crystal & space group & case & theory & remark & result \\
\hline
germanium (space group Fd-3m) with a substitutional arsenic concentration of 1.4×10²¹ atoms/cm³ (3.12 at.%) & - & neutral dopants in a periodic supercell, undoped r2SCAN lattice parameters, without SOC, CBM taken at L & TASK on r²SCAN geometries & not checked against measurements & change in energy on doping of the lowest level arising from the conduction band edge splitting -0.436 eV; lowest-sublevel spectral weight of the split conduction band minimum (CBM) 23 %; doping-induced energy shift of the second level from the bottom of the split CB edge manifold -0.074 eV; unfolded spectral weight of the second-lowest component of the split conduction band minimum 74 % \\
interstitial H in a-InGaZnO4 cooled at a rate of 3 K ps⁻¹ & - & mean value over the sites & DD-PBE0 & a learned potential made the glass; leaves out levels buried in the valence band, so may be too shallow & occupied Kohn–Sham level of H with respect to the conduction-band bottom at charge -1 -2.85 eV \\
ZnO (zinc oxide) & - & O vacancy, global-minimum configuration found for each charge state & HSE06 & not checked against measurements & formation energy relative to the unstrained crystal at -1.5% hydrostatic volume strain, defect charge 0 -116 meV; formation energy relative to the unstrained crystal at +1.5% hydrostatic volume strain, defect charge 0 97 meV; change in defect formation energy at -2% biaxial strain in the (001) plane for charge state 0 -180 meV; change in defect formation energy at +2% biaxial strain in the (001) plane for charge state 0 131 meV; strain-induced shift in formation energy for charge state q = 0, uniaxial stress along [100], ε = -1% -22 meV; strain-induced shift in formation energy for charge state q = 0, uniaxial stress along [100], ε = +1% 21 meV \\
NH2 adsorbed on Mo(110) precovered with 8.0 O per nm² & - & 1.12 nm² cell & rev-vdW-DF2 & - & nearest-neighbour N_ads–Mo_surf distance 2.18 Å; adsorbate N–H bond length 1.03 Å \\
model SiOCH: methylated a-SiO2, 2.8 Si-CH3 nm⁻², 1.4 OH nm⁻² & - & reaction O-H* + Ru(EtCp)2 → O-Ru(EtCp)* + EtCpH (Ru(EtCp)2 = bis(ethylcyclopentadienyl)ruthenium) at a full inhibitor layer of butanoic acid (bound by nPrCOOH + OH* → C4H7O2* + H2O; 0.7 per nm²), 1.45 nm² slab cell, gas phase at 10 Pa & transition-state theory on optB88-vdW//r²SCAN+rVV10 & not checked against measurements; one patch of a glass that a learned potential made; the slab may have a lower form; with estimated vibrations & log10 of the site-normalised net rate (s⁻¹) at 150 °C, parallel reactions not considered -21.1; log10 of the site-normalised net rate (s⁻¹) at 250 °C, parallel reactions not considered -16.2; log10 of the site-normalised net rate (s⁻¹) at 350 °C, parallel reactions not considered -13.0 \\
TiSi2 (titanium disilicide) & Fddd, orthorhombic & C54 cell with b < a < c, [010] tension with full relaxation of lateral and shear stresses & r2SCAN & - & length of the most stretched Ti–Si bond at 0% tensile strain 2.740 Å; length of the most stretched Ti–Si bond at 1% tensile strain 2.761 Å; length of the most stretched Ti–Si bond at 2.5% tensile strain 2.794 Å; length of the most stretched Ti–Si bond at 5% tensile strain 2.849 Å; length of the most stretched Ti–Si bond at 7.5% tensile strain 2.905 Å; length of the most stretched Ti–Si bond at 10% tensile strain 2.961 Å \\
Se-for-Sn substitution in suspended single-layer SnSe with puckered (phosphorene-like) structure & - & - & HSE06 & the same atoms are lower as another defect; one charge is never the lowest in HSE06 (negative U); such values missed their lab check & ε(0/+1) − E_v -0.09 eV; E_c − ε(0/+1) 1.69 eV; ε(+1/0) − E_vac -4.86 eV \\
B in place of one Al atom 5.5 Å below the Al-terminated γ-TiAl(110) surface & - & indices of the four-atom cell & rev-vdW-DF2 & - & height of B relative to the top atomic plane of the clean surface -5.57 Å; B displacement from the ideal lattice site 0.02 Å; distance between B and the closest Ti atom 2.69 Å; distance between B and the closest Al atom 2.74 Å; net charge on boron (Bader partitioning) -1.43 e; largest atomic displacement in the host lattice 0.16 Å \\
bare Si0.5Ge0.5(001)-2×1 surface, epitaxially strained to silicon (−2.0%) & - & reaction Al (adatom) + Si (top layer) → Al (top layer) + Si (adatom) (an adatom's exchange into the top layer), 2.36 nm² surface cell & r²SCAN+rVV10 & not checked against measurements; one random arrangement of the alloy & reaction energy (ΔE_rxn) 0.57 eV; best-site reaction energy to the product, among the sites sampled 0.31 eV \\
CuAu-I ordered InGaAs2 & P-4m2 & Sn on In's site, an ordered alloy, in its lowest form at each charge & DD-r²SCAN & not checked against measurements & trace of the relaxation volume tensor for q = +1, E_F at the VBM 2.6 Å^3; relaxation volume of the defect with charge +1, electron chemical potential at the CBM 18.6 Å^3; strain derivative of the defect formation energy, dE_f/dε, for biaxial tension in the (001) plane, q = +1, E_F at the VBM -54 meV/%; change in formation energy per unit tensile strain under uniaxial stress along [100] of the tetragonal cell, charge state +1, Fermi level at the valence band maximum -27 meV/% \\
2H-MoSe2 (P63/mmc) with As on 2.08% of the Se sites (6.7×10²⁰ cm⁻³) & - & bulk layered crystal, periodic array of neutral dopants, at the undoped r2SCAN+rVV10 lattice, no spin-orbit coupling & HSE06 on r²SCAN+rVV10 geometries & not checked against measurements & change in VBM energy due to doping, with the host atom cores as reference 0.131 eV; unfolded spectral weight of the valence band maximum 93 %; As-projected weight of the valence-band edge 3.4 %; conduction-band shift ΔE_c relative to the undoped crystal, aligned at the host cores 0.031 eV; fraction of spectral weight preserved at the conduction band edge 99 %; arsenic character of the conduction band edge 0.1 % \\
bond scission of adsorbed CCCCC that gives CCC* and C2* on the Si-terminated (10-12) surface of TaSi2 & - & - & rev-vdW-DF2 & not checked against measurements; the surface itself rearranges & Δ_rE for separately adsorbed species -0.26 eV \\